Computed values

Au2TlRbI4 (space group I222), (001)-oriented surface, t_film = 4.3 Å by HSE → surface energy γ 0.04 J m-2
Ca2PtPd (space group Fm-3m), (110) surface, 7.3 Å film by BEEF-vdW (remark: doubtful: it includes the strain energy of another functional's geometry) → surface energy γ 0.80 J m-2
ZnHgMg2Se4 (space group I-42m), (100)-oriented surface, t_film = 5.9 Å by PET-OMat-S+D3(BJ) (machine-learned potential) → surface energy γ 0.97 J m-2
Cd2SSe (space group P3m1), (11-20) surface, 4.2 Å film by GGA-PBEsol → surface energy γ 0.30 J m-2
Al5CuCo4 (space group P4/mmm), (110)-oriented surface, t_film = 8.0 Å by GGA-PBEsol → surface energy γ 2.20 J m-2
Ti4Ta4W3 (space group C2/m), (110) surface, 4.5 Å film by GAM (remark: doubtful: it includes the strain energy of another functional's geometry) → surface energy γ 3.17 J m-2
AgTi2Zr3 (space group P4/mmm), (101)-oriented surface, t_film = 11.9 Å by r2SCAN+SOC (remark: doubtful: it includes the strain energy of another functional's geometry) → surface energy γ 1.77 J m-2
In2AgNi2 (space group P3m1), (11-20)-oriented surface, t_film = 8.6 Å by vdW-DF3-opt1 (remark: doubtful: it includes the strain energy of another functional's geometry) → surface energy γ 1.20 J m-2
KLiPdCl6 (space group P312), (11-20) surface, 9.4 Å film by GGA-PBEsol → surface energy γ 0.37 J m-2
Sn2Zn2Sr (space group P21/m), (010)-oriented surface, t_film = 4.5 Å by PET-OMAD-S (machine-learned potential) → surface energy γ 0.64 J m-2
Pt5Fe4V (space group P4/mmm), (110)-oriented surface, t_film = 7.6 Å by SevenNet-l3i5 (machine-learned potential) → surface energy γ 2.22 J m-2
Fe3Co2Ni3 (space group P4mm), (110) surface, 8.6 Å film by r²SCAN → surface energy γ 2.46 J m-2